Simulation summary

When an isolated W adatom at the A-type step (square microfacet) of Zr(0001) is calculated with r2SCAN+rVV10 (remark: this method missed its lab check on metal adatoms; the adatom is metastable, as it's lower once it enters or rearranges the surface; the slab's magnetism may be an artefact), the adsorption energy at the step's foot, from the free atom (negative if bound) is -6.764 eV.
When a single Au adatom at a close-packed step of Au(100) is calculated with RPBE (remark: the same calculation in r2SCAN+rVV10 missed its lab check on metal adatoms), the adsorption energy at the step's foot, from the free atom (negative if bound) is -2.337 eV.
When a single Pt adatom at a close-packed step of Al(100) is calculated with r2SCAN+rVV10 (remark: this method missed its lab check on metal adatoms), the adsorption energy at the step's foot, from the free atom (negative if bound) is -7.601 eV.
When a single Hf atom adsorbed at the B step edge (triangular microfacet) of Pt(111) is calculated with r2SCAN+rVV10 (remark: this method missed its lab check on metal adatoms; the adatom is metastable, as it's lower once it enters or rearranges the surface; the slab's magnetism may be an artefact), the adsorption energy at the step's foot, from the free atom (negative if bound) is -9.638 eV.
We ran RPBE on an isolated Au adatom at the A-type step (square microfacet) of Pd(111) (remark: the same calculation in r2SCAN+rVV10 missed its lab check on metal adatoms; the slab's magnetism may be an artefact) and found that its adsorption energy at the step's foot, from the free atom (negative if bound) is -2.731 eV.